Calculated properties

[r²SCAN on rescaled PBEsol geometries] AlCo in Pm-3m, suspended 1.74 nm diameter [100]-oriented nanowire, Al30Co30 per period, 60 atoms in total: density of states at the Fermi level = 0.300 states/(eV atom)
[r²SCAN on PBEsol geometries] Pd2Si in P-62m, randomly distributed Pd_Si substitutional defects, 3.2 defects per 100 lattice sites, i.e. 10% of the Si sublattice (remark: many defects may have changed form on relaxing): density of states at the Fermi level = 0.31 states/(eV atom)
[DFT (PBEsol)] PtSi in Pnma, randomly distributed Si_Pt substitutional defects, 12.0 defects per 100 lattice sites, i.e. 24% of the Pt sublattice (remark: the perfect host distorts too; the lattice partly rebuilt itself on relaxing; a cell changed shape, which a film might not allow; not fully relaxed): density of states at the Fermi level = 0.28 states/(eV atom)
[PBEsol + non-self-consistent spin-orbit coupling on rescaled r²SCAN geometries] Ir in Fm-3m, free-standing 1.16 nm thick (100) film, 6 atomic layers: density of states at the Fermi level = 0.978 states/(eV atom)